First-principles data

According to LAK on r2SCAN geometries, an In atom (bonded to 5 O; 3.66 Å from the defect) at an O vacancy (charge +2; the missing O was bonded to 1 In and 2 Ga; nearest metals Ga at 1.9 Å, In at 2.2 Å, Ga at 2.3 Å, Ga at 3.2 Å and Ga at 3.3 Å) in a-InGaO (In:Ga = 1:5) (remark: such values missed their lab check, which had only other elements; a learned potential made the glass) has an indium-115 quadrupolar coupling C_Q of 211 MHz. At the HSE06 hybrid DFT level, C_Se in ordered ZnSe0.25S0.75 [P-43m, #215] (ordered alloy) (remark: the host's gap may be too narrow) shows an ε(2+/3+) − Ev of 0.46 eV, an Ec − ε(2+/3+) of 2.57 eV, an ε(0/2+) − Ev of 0.49 eV, an Ec − ε(0/2+) of 2.54 eV, an acceptor ionization energy (-/0) of 0.82 eV and an Ec − ε(-/0) of 2.22 eV.